Simulation summary

- interstitial N atom beneath the TaSi2(10-12) surface with Si termination, the most weakly bound atom of an adsorbed layer of 4.9 N atoms/nm² (5 per cell), with the others left on the surface, most stable site up to 2.15 Å deep: RPBE on rescaled rev-vdW-DF2 geometries (remark: the same calculation in rev-vdW-DF2 missed its lab check on pure metals) energy with respect to surface-adsorbed N 0.59 eV
- added bromine atom in amorphous MoN, in one cell, at the most stable site, with nearby atoms Mo 2.51, Mo 2.52, Mo 2.60, N 2.64, Mo 2.67, N 2.72 Å away, without zero-point energy: r²SCAN (remark: not checked against measurements; a most stable site has a host atom moved to another place, and a lower one may have been missed; a learned potential made the glass) solution energy E_s per dissolved atom at the energetically preferred site, from Br2 gas 0.63 eV
- α-aluminium oxide, Y-Zn pair (Y_Al–Zn_Al), charge +2, spin 3/2, about C1 symmetry, nucleus: O with 4 Al at 1.88 to 2.04 Å, 2.45 Å from the atom with the most spin: PBEsol on HSE06 geometries (remark: the ground state is unsure) ¹⁷O isotropic hyperfine coupling constant -4.43 MHz, anisotropic ¹⁷O hyperfine coupling constant b (A∥ = a + 2b) -8.82 MHz, ¹⁷O nuclear quadrupole coupling e²Qq/h -1.22 MHz, net spin within the atom's Voronoi cell 0.165 electrons
- surface formed by adsorbing 4.4 HCl per nm² on hydroxylated MgO(111) with 13.1 bridging OH groups per nm², removal of one surface atom as MgCl2(g), 0.92 nm² cell: HSE06//r2SCAN+rVV10 (remark: not checked against measurements; a rebuilt layer, which a real surface needn't reach; an upper bound) minimum removal energy over the sites sampled, any ligands coming from the surface 3.19 eV